Compound & Symmetry & System & Theory & Remark & Result \\
\hline
2H-WSe2 & P63/mmc & interstitial Ar, with the pure elements as reservoirs & r2SCAN+rVV10 with HSE06 band edges & a lower state may be missing; not converged with the cell's size; not checked against measurements & formation energy with Fermi level in mid gap 3.60 eV; most stable charge with Fermi level in mid gap 0.00 e \\
ruthenium aluminide & Pm-3m, cubic & substrate-free layer, 0.63 nm thick, parallel to the (110) plane, 3 atomic layers, with 7.9 F atoms/nm² adsorbed in an ordered layer on the top face, 300 K, current along [001] & RPBE on rescaled r2SCAN geometries & not checked against measurements & ballistic conductance per width 7.86 G₀/nm; ballistic conductance per cross-sectional area 0.951 ×10¹⁵ S/m²; ratio to the bulk's ballistic conductance per area 0.766; ratio to the bulk's conductivity (at the same constant relaxation time) 0.531; ratio to the clean film's ballistic conductance (along the same crystal direction) 0.942 \\
diamond cubic silicon & - & point defect $\mathrm{Cl_{Si}}$, charge +1, no free-carrier scattering, 1e20 defects/cm³ & r2SCAN + T-matrix and Boltzmann transport & this method missed its lab check on dopants that give free carriers; rough, as its electronic state depends on the k-points; rough, as an atom is too loosely held to be harmonic; its structure depends on the supercell's size & mean phonon-defect scattering rate from the mass change alone (1 THz) 0.0018 ns⁻¹; mean phonon-defect scattering rate from the mass change alone (1.5 THz) 0.010 ns⁻¹; mean phonon-defect scattering rate from the mass change alone (2 THz) 0.036 ns⁻¹; mean phonon-defect scattering rate from the mass change alone (3 THz) 0.33 ns⁻¹; mean phonon-defect scattering rate from the mass change alone (4 THz) 2.4 ns⁻¹; mean phonon-defect scattering rate from the mass change alone (6 THz) 3.1 ns⁻¹ \\
gaseous Co(OSi(OH)3)(CO)2 & - & - & ωB97M-V//ωB97X-D3(BJ) & - & energy of the singlet relative to the triplet 39.2 kJ/mol \\